DFT results

| crystal | symmetry | measured | functional | remark | result |
|---|---|---|---|---|---|
| C6H20N3O8P | P2_1 | - | HSE06 | - | theoretical smallest valence-to-conduction band separation at the same k-point 6.15 eV; theoretical band gap in the presence of spin-orbit coupling 6.11 eV |
| Nd3ReO7 | Cmcm | - | HSE06 | 4f levels left out | theoretical bandgap energy 1.62 eV |
| Al2AmBr8 | P2/c | - | r²SCAN+rVV10 | - | μ0M 0.23 T |
| UFe6Ga6 | Immm | - | r2SCAN | - | magnitude of the U spin magnetic moment with spin-orbit coupling 2.09 Bohr magnetons; total spin moment (SOC included) 11.94 μB per formula unit |
| Tl2CuNiCl6 | I4/mmm | - | HSE06 | - | theoretical bandgap energy 2.04 eV |
| SrBiSe3 | P212121 | - | r²SCAN+rVV10 | - | mean Bader effective charge QB of Sr 1.52 e; mean Bader effective charge QB of Bi 1.11 e; mean Bader effective charge QB of Se -0.88 e |
| TlHg3Sb2Br3 | Pbcm | - | r²SCAN+rVV10 | - | mean Bader effective charge QB of Tl 0.68 e; mean Bader effective charge QB of Hg 0.19 e; mean Bader effective charge QB of Sb 0.28 e; mean Bader effective charge QB of Br -0.60 e |
| Na2BaPa2O7 | I4/mmm | - | r2SCAN | - | ΔE_hull 7 meV per atom; cohesive energy Ec 6.36 eV per atom; calculated density 6.39 g/cc; ΔEf with SOC -3.307 eV per atom |
| Rb3BiO3 | P2_13 | - | r2SCAN | - | E_form -1.47 eV per atom |
| Pd3Cu2As | Cmmm | - | r2SCAN | - | real part of the dielectric function at 633 nm -8.6; imaginary dielectric function ε2(633 nm) 20 |
| CoRuSi | P4/nmm | - | r2SCAN | - | plasma frequency 3.00 eV; Fermi-surface rms average of vF 2.44 ×10⁵ m/s; electrical resistivity times electron MFP 15.7 ×10⁻¹⁶ Ω m²; lowest Drude plasma frequency 2.58 eV; maximum plasma frequency 3.19 eV; figure of merit ρλ along the optimal transport axis 12.9 ×10⁻¹⁶ Ω m² |
| BiScSe3 | P2_1/m | - | r²SCAN+rVV10 shifted to the HSE06 gap | - | theoretical energy difference ΔE (absorption onset minus band gap) 0.48 eV; threshold energy for direct absorption of 10 per micrometer 2.56 eV; α at 589 nm (direct transitions only) 1.8 per μm; photovoltaic efficiency limit of a 0.5 μm film from direct optical transitions 16.0 % |
| Zn3(HPO4)(SeO3)2·H2O | P-1 | - | r2SCAN | - | single-crystal elastic constant C11 86.4 GPa; single-crystal elastic constant C12 46.7 GPa; single-crystal elastic constant C13 41.7 GPa; single-crystal elastic constant C22 99.7 GPa; single-crystal elastic constant C23 45.2 GPa; single-crystal elastic constant C33 86.0 GPa |
| BaNb2V2O11 | R-3m | - | r2SCAN | - | single-crystal elastic constant C11 178 GPa; single-crystal elastic constant C12 81.7 GPa; single-crystal elastic constant C13 55.1 GPa; single-crystal elastic constant C33 119 GPa; single-crystal elastic constant C44 38.1 GPa; single-crystal elastic constant C14 11.3 GPa |
| Zr5NiSb3 | P6_3/mcm | - | r2SCAN | - | atomic volume 20.6 Å³/atom |
| Sr6Sb2PS | P2_1/c | - | r²SCAN+rVV10 | - | mean Bader effective charge QB of Sr 1.37 e; mean Bader effective charge QB of Sb -2.20 e; mean Bader effective charge QB of P -2.16 e; mean Bader effective charge QB of S -1.65 e |
| Y3Rh5Si2 | P4/mbm | - | r2SCAN | - | E_form -1.04 eV per atom |
| La5Rh4Si10 | P4/mbm | - | r2SCAN | - | number of electrons in occupied 3p states per Si atom 2.7; Si 3p-band center vs. EF (occupied states) -2.83 eV |
| Na2LuWO4(PO4) | Ibca | - | r2SCAN | - | minimum phosphorus–oxygen bond distance d_min 1.53 angstrom; minimum tungsten–oxygen bond distance d_min 1.77 angstrom; minimum lutetium–oxygen bond distance d_min 2.22 angstrom; minimum sodium–oxygen bond distance d_min 2.27 angstrom |
| LiCaNpO5 | C2/c | - | r2SCAN | - | minimum lithium–oxygen bond distance d_min 1.92 angstrom; minimum neptunium–oxygen bond distance d_min 1.92 angstrom; minimum calcium–oxygen bond distance d_min 2.28 angstrom |
| Ti5AuGa2 | I4/mcm | - | r2SCAN | - | highest spin moment in any atom-centred sphere 0.77 Bohr magnetons; average spin splitting within 1 eV below the valence band maximum 0.037 eV; average spin splitting in the lowest 1 eV of unoccupied states 0.045 eV; largest transport spin polarization 30 %; energy change from the most favourable altermagnetic order to the most favourable competing order 6.8 meV per magnetic atom |
| LaRh2GaGe | I4mm | - | r2SCAN | - | minimum rhodium–germanium bond distance d_min 2.45 angstrom; minimum rhodium–gallium bond distance d_min 2.48 angstrom; minimum lanthanum–germanium bond distance d_min 3.29 angstrom |
| Ni3Pt | I4/mmm | Ni0.75Pt0.25 (alloy): saturation moment per atom = 0.44 μB | r²SCAN+SOC | - | anisotropy constant K 3.22 MJ/m³; E_MAE 0.32 meV per magnetic atom; μ₀H_a 12 T; dimensionless magnetic hardness (κ) 2.96; theoretical maximum energy product 92 kJ/m³; spin magnetization 0.68 T |
| Fr2Mg2S3 | C2/m | - | r²SCAN+rVV10 | - | energy separation between the two highest valence bands 0.33 eV |